Simulation summary

Formula; Space group; experiment; Theory; Result
Ca8PdAu2; Cm; -; r2SCAN; volume per atom 32.2 Å^3/atom
rhombohedral La2FeRu3; R-3m, #166; -; r2SCAN; "real part of the dielectric function at 633 nm -8.6; optical dielectric constant (imaginary part, 633 nm) 26"
orthorhombic Cu2CdSnSe2S2; Fmm2, #42; -; HSE06; theoretical bandgap 0.86 eV
PbHfCl6; P-31c; -; r2SCAN+rVV10; conduction-band effective mass 11.00 m_0
cubic Ba4Ag; Pm-3m, #221; -; r2SCAN; "ε″ (interband, 3 eV) 1.8; ε″ (interband, 5 eV) 1.5"
orthorhombic CaCu2In; Pmma, #51; -; r2SCAN; "plasma energy ħω_p 5.30 eV; vF,rms 7.28 ×10⁵ m/s; electrical resistivity times electron MFP 13.7 ×10⁻¹⁶ Ω m²; ħω_p,min 4.67 eV; ħω_p (max) 6.25 eV; figure of merit ρλ along the optimal transport axis 9.95 ×10⁻¹⁶ Ω m²"
orthorhombic Na4Cr2O8·3H2O; Fdd2, #43; -; r2SCAN; "minimum oxygen–hydrogen bond distance d_min 0.97 Å; minimum chromium–oxygen bond distance d_min 1.63 Å; minimum sodium–oxygen bond distance d_min 2.30 Å"
thomsenolite (NaCaAlF6·H2O); -; refractive index 1.414 (thomsenolite, single crystal, at 589 nm, monoclinic); r2SCAN shifted to the HSE06 gap; "589 nm refractive index along an indicatrix axis inclined at 46° to a 1.42; refractive index n along [010] at λ = 589 nm 1.43; 589 nm refractive index for polarization 40° off the c-axis 1.43"
tetragonal Pt4Cu3Ge; I4/mmm, #139; -; r2SCAN; bulk elastic modulus 213 GPa
rhombohedral K3VBr6; R-3c, #167; -; HSE06; theoretical bandgap 2.90 eV
tetragonal Ti3Mo2Au; P4/mmm, #123; -; r2SCAN; heat of formation -0.26 eV per atom
orthorhombic Sr3Pd2Cu2Ge4; Immm, #71; -; r2SCAN; "hyperbolic spectral bandwidth Δ(ħω) 0.34 eV; mean interband ε″ (800–2500 nm) 25"
hexagonal ScPd2Ga; P6_3/mmc, #194; -; r2SCAN; "reflectance (λ = 450 nm) 47 %; reflectance (λ = 550 nm) 35 %; reflectance (λ = 633 nm) 45 %; reflectance (λ = 650 nm) 49 %"
orthorhombic BaNd2CoO5; Immm, #71; -; r2SCAN+U; "magnitude of the Co quadrupole coupling constant 120 MHz; highest Co NQR frequency 25.4 MHz"
tetragonal Sr2Mg4Ag3Zn; P-4m2, #115; -; r2SCAN; "magnitude of the Zn quadrupole coupling constant 1.82 MHz; highest Zn NQR frequency 0.547 MHz"
Rb2HfF6; P42/mnm; -; r2SCAN+SOC; "magnitude of the valence-band spin splitting 0.00 meV; coefficient α of the SOC-induced valence-band spin splitting 0.00 eV Å; conduction-band spin splitting Δc 0.00 meV; conduction-band spin-splitting coefficient α 0.00 eV Å"
rhombohedral Sr3PbNiO6; R-3c, #167; -; r2SCAN+U; "elastic constant C11 190 GPa; elastic constant C12 71.8 GPa; elastic constant C13 55.1 GPa; elastic constant C33 251 GPa; elastic constant C44 52.1 GPa; elastic constant C14 10.8 GPa"
rhombohedral Ba2LaRh9; R-3m, #166; -; r2SCAN; "nearest-neighbour Rh–Rh distance 2.58 Å; minimum lanthanum–rhodium bond distance d_min 3.12 Å; minimum barium–rhodium bond distance d_min 3.19 Å"
rhombohedral Li3CmS3; R-3, #148; -; HSE06; "theoretical direct gap Eg^dir 4.22 eV; theoretical band gap in the presence of spin-orbit coupling 3.61 eV"
Nb2Ru3In2; R-3m; -; r2SCAN; "CIELAB lightness 76; a* coordinate in CIELAB color space 0.00; CIE 1976 b* coordinate -3; chroma C* 3"
Sr2InReO6; P21/c; -; r2SCAN; "band-gap shift per unit pressure -7.7 meV/GPa; theoretical dE_g/d ln V 1.25 eV; theoretical volume deformation potential of the minimum direct band gap 0.84 eV; slope of ln(magnetic moment) vs. ln(volume) 0.07; bulk modulus of elasticity 162 GPa"
orthorhombic TlY2PuO8; Cmmm, #65; -; r2SCAN; heat of formation -2.65 eV per atom
tetragonal MgAu5Te; P4/mmm, #123; -; r2SCAN; "electric field gradient (EFG) Vzz at magnesium nuclei -0.29 ×10²¹ V/m²; asymmetry parameter of the electric field gradient at Mg 0.00; magnitude of the Mg quadrupole coupling constant 1.37 MHz; highest Mg NQR frequency 0.412 MHz; electric field gradient (EFG) Vzz at tellurium nuclei 40.5 ×10²¹ V/m²; asymmetry parameter of the electric field gradient at Te 0.00"
MgAgBi; R3m; -; r2SCAN+rVV10; ρ × λ (worst axis) 33.8 ×10⁻¹⁶ Ω m²